First-principles data

Compound; Space group; System; Theory; Remark; Isotropic ²⁷Al HFCC [MHz]; ²⁷Al anisotropic hyperfine constant b (A∥ = a + 2b) [MHz]
theta-Al2O3; C2/m, no. 12; Al vacancy defect, charge -1, spin 1, on the Al site with 4 O at a mean 1.77 Å, about C2h symmetry, nucleus: Al with 4 O at 1.74 to 1.81 Å, 3.36 Å from the atom with the most spin, mean of 4 alike; r2SCAN on HSE06 geometries; the isotropic part lacks core polarization; -0.61; 0.20
wurtzite AlN; P63mc; O on N's site, charge 0, spin 1/2, about Cs symmetry, nucleus: Al with 4 N at 1.89 to 1.92 Å, 2.95 Å from the atom with the most spin; PBEsol on HSE06 geometries; "this charge is never the stable one; the isotropic part lacks core polarization"; -4.38; 2.44